crystal; symmetry; case; method; remark; result
InSe; -; gallium on the indium site (GaIn) in a sheet, 1/16 substitution; r2SCAN meta-GGA; -; "cell parameter a 4.038 Å; b-axis length 11.06 Å; thickness t measured between outermost atomic centres 3.392 Å; mean dopant-site bond length (CN = 4) 2.525 Å; areal strain based on area per atom -1.160 %"
L12 NiPt3; -; -; DFT (PBE); not the ground state; "cell parameter a 3.873 Å; ρ 18.40 g/cc; mean nearest-neighbour (NN) spacing 2.739 Å; minimum interatomic distance 2.739 Å"
AlAuAsBr; Cc, No. 9; silicon on the aluminum site (SiAl), 1/8 substitution; DFT (PBEsol); -; "cell parameter a 9.023 Å; b-axis length 9.291 Å; unit-cell parameter c 6.660 Å; mean dopant-site bond length (CN = 5) 2.579 Å; volume change per atom 0.095 %"
NbTiBa2O6; P4/mmm, No. 123; magnesium on the titanium site (MgTi), 1/4 substitution; DFT (PBE); -; "cell parameter a 4.102 Å; unit-cell parameter c 8.191 Å; mean dopant-site bond length (CN = 6) 2.167 Å; volume change per atom 1.110 %"
Na2Zn2S3; P21/c; Pb substituting for Na, 1 in 8; DFT (PBEsol); -; "cell parameter a 6.914 Å; b-axis length 7.084 Å; unit-cell parameter c 6.776 Å; mean dopant-site bond length (CN = 3) 2.941 Å; volume change per atom 0.630 %"
GaAlN2; P3m1; -; DFT (PBE); -; "cell parameter a 3.173 Å; unit-cell parameter c 10.28 Å; ρ 4.624 g/cc; mean nearest-neighbour (NN) spacing 1.925 Å; minimum interatomic distance 1.908 Å"
In2PSb; P3m1; -; DFT (PBEsol); -; "cell parameter a 4.362 Å; unit-cell parameter c 7.212 Å; ρ 5.342 g/cc; mean nearest-neighbour (NN) spacing 2.619 Å; minimum interatomic distance 2.550 Å"
α-PbO2-type GeO2; Pbcn; H substituting for O, 1 in 16; r2SCAN meta-GGA; -; "cell parameter a 4.362 Å; b-axis length 5.389 Å; unit-cell parameter c 4.794 Å; mean dopant-site bond length (CN = 3) 1.996 Å; volume change per atom 2.379 %"